Simulation summary

[a mean-field microkinetic model on optB88-vdW//rev-vdW-DF2 (worse than guessing on published processes)] thermal ALD of NiSi on Ni/Si-terminated NiSi(010) (axes b < a < c) from Ni(PF3)4, then SiH4, then H2, doses: 10 Pa for 2 s then 100 Pa for 10 s then 100 Pa for 10 s, with 5 s purges (remark: this model missed its lab check; no growth of NiSi; that may be false, as this functional puts deposition too far uphill): net Ni growth per cycle (100 °C) = 0.00 atoms/nm², net Si growth per cycle (100 °C) = 0.00 atoms/nm², net Ni growth per cycle (200 °C) = 0.00 atoms/nm², net Si growth per cycle (200 °C) = 0.00 atoms/nm², net Ni growth per cycle (300 °C) = 0.00 atoms/nm², net Si growth per cycle (300 °C) = 0.00 atoms/nm²
[a mean-field microkinetic model on rev-vdW-DF2 (worse than guessing on published processes)] thermally activated (plasma-free) ALD of NiSi2 on NiSi2(111) with Si termination, half-cycles in the order NiCl2, SiH2I2, doses: 10 Pa for 2 s then 100 Pa for 10 s, with 5 s purges (remark: this model missed its lab check; growth may be false or begin too cold, as the functionals may put it too far downhill; growth from the precursor alone may be false; some by-products' volatility is assumed; saturation is unsure, as dense layers rebuild the surface; no growth of NiSi2; growth may be false, as a reactant would probably just condense): net Ni growth per cycle (200 °C) = 0.00 atoms/nm², net Si growth per cycle (200 °C) = -0.0063 atoms/nm²